{"formula": "Pb4Hg2S3Se3", "sg": "C2/m", "xc": "PBEsol", "softest optical mode frequency at q = 0 (negative if unstable) [1/cm]": -36.70}
{"formula": "B3N2P", "sg": "I-4m2", "case": "-1.5% biaxial strain in the (110) plane", "xc": "r2SCAN", "remark": "without LO-TO splitting", "highest phonon wavenumber at q = 0 (without LO–TO splitting) [1/cm]": 1073}
{"formula": "Ac3O4Br", "sg": "P4/mmm", "xc": "HISS", "calculated energy band gap [eV]": 4.03}
{"formula": "Ba6HfO8", "sg": "Fm-3m", "xc": "r2SCAN", "softest optical mode frequency at q = 0 (negative if unstable) [1/cm]": 25.04, "isotropic average of the lattice thermal conductivity tensor at 300 K [W/(m K)]": 1.982, "orientation-averaged phonon thermal conductivity at 300 K for isotopically pure material [W/(m K)]": 1.984}